## Si (elemental silicon), complex of a substitutional Se impurity and a substitutional Au impurity (SeSi–AuSi), charge -1, atom: Se with 3 Si at 2.42 Å and 1 Au at 2.73 Å, part of the defect
r2SCAN ΔSCF results
remark: such values missed their lab check, which had only other elements; one k-point can split like atoms by about 0.3 eV
initial-state Se 3d binding-energy shift with respect to the Se_Si defect with charge 0: -0.17 eV